Q: What does r²SCAN+D3(BJ)-ATM give for the Cl(C) defect in alpha-tantalum hemicarbide (16.7% Cl)?
A: The density of states N(E) averaged over approximately EF ± 0.4 eV is 0.384 states/eV per atom.

Q: What does r²SCAN+SOC give for Ir substituting for Ru in Nb6RuIn in Pm-3 (1 in 4)?
A: The density of states N(E) averaged over approximately EF ± 0.4 eV is 0.758 states/eV per atom.

Task: estimate the DFT-HSE06 result for Sr substituting for Ca in CaYSc2Se4 in P2/m (1 in 4).
Answer: density of states N(E) averaged over approximately EF ± 0.4 eV 0.411 states/eV per atom

Q: What does HSE12s give for the neutral Va(Ni) defect in Zr₂RhNiCu₂In₂ in P-4m2 (32-atom cell)?
A: The density of states N(E) averaged over approximately EF ± 0.4 eV is 0.451 states/eV per atom.

Q: What does DFT-PBEsol give for the Ga(Ge) defect (8-fold site) in Sr₅Ge₃ in I4/mcm (1 in 12) (remark: doubtful: it relaxed to a cell whose proportions differ from the given one's by over 8%)?
A: The density of states N(E) averaged over approximately EF ± 0.4 eV is 0.625 states/eV per atom.

Q: What does vdW-DF-cx give for NbMoS₂Se₂ in C2/m?
A: The density of states N(E) averaged over approximately EF ± 0.4 eV is 0.559 states/eV per atom.

Task: estimate the DFT-HSE06 result for the Hf(Nb) defect (next to 4 Mo and 4 Rh) in Nb₄Mo₃Rh in Pmmm (1 in 16).
Answer: density of states N(E) averaged over approximately EF ± 0.4 eV 0.484 states/eV per atom

Q: What does DFT-HSE06 give for the P(C) defect (next to 3 Mo and 3 Ti) in Ti₅Mo₃C₂N₂ in C2 (1 in 6)?
A: The density of states N(E) averaged over approximately EF ± 0.4 eV is 0.417 states/eV per atom.

Q: What does DFT-PBEsol give for La₆Sb₂AsTe₃ in P-1?
A: The density of states N(E) averaged over approximately EF ± 0.4 eV is 0.447 states/eV per atom.

Task: estimate the HSEsol result for MgHf₂C in P6₃/mmc.
Answer: density of states N(E) averaged over approximately EF ± 0.4 eV 0.474 states/eV per atom

Task: estimate the DFT-HSE06 result for MgV4AlC2 in P-6m2.
Answer: density of states N(E) averaged over approximately EF ± 0.4 eV 0.462 states/eV per atom

Q: What does DFT-HSE06 give for a neutral Al vacancy in NbRuNiAl in I-4m2 (32-atom cell)?
A: The density of states N(E) averaged over approximately EF ± 0.4 eV is 0.361 states/eV per atom.

Task: estimate the DFT-HSE06 result for the neutral Pdᵢ defect in LaPd₄P₂ in P4₂/mnm (28-atom cell).
Answer: density of states N(E) averaged over approximately EF ± 0.4 eV 0.373 states/eV per atom

Task: estimate the optB86b-vdW result for a neutral Zr interstitial in HfZrTiTe6 in P3m1 (36-atom cell).
Answer: density of states N(E) averaged over approximately EF ± 0.4 eV 0.500 states/eV per atom

Q: What does DFT-r2SCAN give for Pd substituting for Cu (site 1 of 7) in Ni5Cu7 in P3m1 (4.76% Pd)?
A: The density of states N(E) averaged over approximately EF ± 0.4 eV is 0.730 states/eV per atom, the spin polarisation in the vicinity of the Fermi level is -54.52 %, the total spin moment ms of the cell is 8.876 μB and the highest spin moment of any atom is 0.702 μB.

Q: What does DFT-r2SCAN give for a neutral Co vacancy in CrCoAl5 in P4/mmm (28-atom cell)?
A: The density of states N(E) averaged over approximately EF ± 0.4 eV is 0.352 states/eV per atom, the spin polarisation in the vicinity of the Fermi level is 0.79 %, the total spin moment ms of the cell is 13.23 μB and the highest spin moment of any atom is 3.238 μB.